With MACE-MPA-0 (machine-learned potential), we obtain for HfNb2N3 (space group I4/mmm) (+1.5% biaxial strain in the (110) plane, other dimensions held) an energy relative to the unstrained structure of 10.74 meV/atom and an average in-plane normal stress (+ tensile, − compressive) of 9.538 GPa.